Simulation summary

Within r²SCAN, NbMo$_{3}$CN$_{3}$ (space group No. 156) ((0001) plane strained biaxially by +2.4%) is found to have a lattice constant a of 2.964 Å, a lattice constant c of 11.30 Å, a density of 8.400 g/cm³, a mean distance to the nearest neighbour of 2.187 Å, a shortest distance from Nb to its first shell of neighbours of 2.254 Å and a longest distance from Nb to its first shell of neighbours of 2.263 Å.
Li$_{2}$InAlSSe$_{3}$ (space group No. 1) was studied in DFT-LDA, where its mean electron effective mass equals 0.26 m_e.
MnPt$_{2}$Cd (space group No. 123) was studied in PBEsol+DMFT, where its largest lasting moment of a d shell in the paramagnet equals 3.945 μB and its largest instantaneous moment of a d shell equals 4.048 μB.
Within r²SCAN, HfZr3Se12 (space group Cm) (+1.5% uniaxial strain along [010]) is found to have a hole mass (harmonic mean over directions) of 0.680 m_e.
Pd$_{3}$Ni$_{7}$ (space group No. 12) was studied in HSE03, where its calculated band gap equals 0.00 eV.
Within MGGAC, TaCrW$_{2}$C$_{3}$ (space group No. 160) (at 12 GPa) is found to have a density of states within about 0.2 eV of the Fermi level of 0.490 states/eV per atom.
HfTi$_{3}$Ge$_{4}$ (space group No. 47) (at the lattice parameters of HfTi$_{3}$Si$_{4}$) was studied in DFT-LDA, where its density of states within about 0.2 eV of the Fermi level equals 0.493 states/eV per atom.
Rb2GeBr2I2 (space group I4/mmm) (+2% biaxial strain in the (001) plane) was studied in HSE, where its calculated band gap equals 1.90 eV.
RbCl$_{2}$ (space group No. 139) ((110) plane strained biaxially by +3%) was studied in HISS, where its calculated band gap equals 5.23 eV.
Ge$_{2}$HCl$_{5}$ (space group No. 14) was studied in r2SCAN+D3(BJ), where its volume equals 26.8 Å³/atom.
Li$_{2}$NiBr$_{5}$ (space group No. 8) was studied in HSE12, where its net magnetic moment equals 0.00 μB/atom.
Within GGA-PBEsol, IrNi$_{4}$CuAl$_{4}$ (space group No. 8) ((100) plane strained biaxially by -1.5%) is found to have a density of states within about 0.2 eV of the Fermi level of 0.384 states/eV per atom, an energy relative to the unstrained cell of 5.624 meV/atom and a mean in-plane stress, positive in tension of -5.139 GPa.
AgCu$_{4}$PtSn$_{2}$ (space group No. 25) was studied in r²SCAN, where its density of states within about 0.2 eV of the Fermi level equals 0.293 states/eV per atom.
Within r²SCAN, Y$_{3}$RuSn$_{3}$Ge$_{2}$ (space group No. 189) (-1.5% uniaxial deformation along [1$\bar{1}$00]) is found to have a mean transverse strain of 1.492 %.
Within GGA-PBEsol, Nb$_{3}$SnS$_{6}$ (space group No. 182) is found to have a density of states within about 0.4 eV of the Fermi level of 0.330 states/eV per atom.
Within MACE-MPA-0 (machine-learned potential), CoIrNi$_{2}$Cu$_{2}$ (space group No. 12) is found to have a formation energy of 0.07 eV/atom.